DFT results

Fm-3m NaCl(110) on Pnma LaRhO3(001), fit 2 was studied in r2SCAN+rVV10 with HSE06 band edges, where its valence offset (film less substrate) equals -3.67 eV and its conduction offset (film less substrate) equals 0.872 eV.

the hexagonal GaN(112̄0)/cubic ZnS(100) interface was studied in r2SCAN+rVV10 with HSE06 band edges, where its valence offset (film less substrate) equals 0.265 eV and its conduction offset (film less substrate) equals 0.0604 eV.

Fm-3m AgCl(110) on Pnma LaCrO3(100) was studied in r2SCAN+rVV10 with HSE06 band edges, where its valence offset (film less substrate) equals -0.678 eV and its conduction offset (film less substrate) equals -2.73 eV.

Within r2SCAN+rVV10 with HSE06 band edges, the orthorhombic perovskite LaCrO₃(110)/hexagonal WSe₂(0001) interface is found to have a valence offset (film less substrate) of -0.865 eV and a conduction offset (film less substrate) of 2.13 eV.

R-3m YOF(0001) on Fm-3m CeO2(111) was studied in r2SCAN+rVV10 with HSE06 band edges, where its valence offset (film less substrate) equals 0.211 eV and its conduction offset (film less substrate) equals 3.39 eV.

Within r2SCAN+rVV10 with HSE06 band edges, the tetragonal BaHfN₂(001)/tetragonal BaS₃(100) interface is found to have a valence offset (film less substrate) of 1.81 eV and a conduction offset (film less substrate) of 1.50 eV.

Within r2SCAN+rVV10 with HSE06 band edges, the trigonal MgCl₂(0001)/α-NaFeO2-type KBiS₂(101̄1) interface is found to have a valence offset (film less substrate) of -4.04 eV and a conduction offset (film less substrate) of 1.27 eV.

the orthorhombic LaYO₃(110)/orthorhombic BiNbO₄(010) interface was studied in r2SCAN+rVV10 with HSE06 band edges, where its valence offset (film less substrate) equals -0.843 eV and its conduction offset (film less substrate) equals 1.37 eV.

the B1 MgO(100)/α-GaGeTe(0001) interface was studied in r2SCAN+rVV10 with HSE06 band edges, where its valence offset (film less substrate) equals -1.59 eV and its conduction offset (film less substrate) equals 4.30 eV.

Pm-3m KMgF3(100) on F-43m ZnSe(100) was studied in r2SCAN+rVV10 with HSE06 band edges, where its valence offset (film less substrate) equals -3.91 eV and its conduction offset (film less substrate) equals 3.55 eV.

Within r2SCAN+rVV10 with HSE06 band edges, the TiO₂(101) (I4₁/amd)/wurtzite-derived Zn₂PN₃(100) interface is found to have a valence offset (film less substrate) of -2.13 eV and a conduction offset (film less substrate) of -2.75 eV.

the orthorhombic Mg₂SiO₄(101)/orthorhombic Zn₂SnO₄(101) [spinel (111)] interface was studied in r2SCAN+rVV10 with HSE06 band edges, where its valence offset (film less substrate) equals -0.678 eV and its conduction offset (film less substrate) equals 3.29 eV.

Within r2SCAN+rVV10 with HSE06 band edges, P63mc CdS(10-10) on P-3m1 La2O2S(0001) is found to have a valence offset (film less substrate) of 0.464 eV and a conduction offset (film less substrate) of -1.43 eV.

Within r2SCAN+rVV10 with HSE06 band edges, the cubic InAs(110)/rhombohedral Ba₃W₂O₉(011̄2) interface is found to have a valence offset (film less substrate) of 3.32 eV and a conduction offset (film less substrate) of -1.31 eV.

the cubic AlP(110)/zinc-blende BN(110) interface was studied in r2SCAN+rVV10 with HSE06 band edges, where its valence offset (film less substrate) equals 1.53 eV and its conduction offset (film less substrate) equals -2.00 eV.

Within r2SCAN+rVV10 with HSE06 band edges, P42/nmc ZrO2(001) on F-43m BN(100), fit 2 is found to have a valence offset (film less substrate) of -2.18 eV and a conduction offset (film less substrate) of -2.28 eV.